Task: estimate the r2SCAN+rVV10 result for MoO3(100) on top of GaP(110).
Answer: W_sep 0.582 J/m2, d_min (film–substrate) 1.63 Å and interfacial dipole 1.73 eV